Simulation summary

Calculations on HNMe2 adsorbed on bare α-quartz SiO2(0001), closed by siloxane bridges (molecular adsorption, coverage 0.70 nm⁻²) with ωB97M-V//r²SCAN+rVV10 (remark: not checked against measurements) yield an adsorbate binding energy E_b (more negative = stronger binding) of -0.33 eV.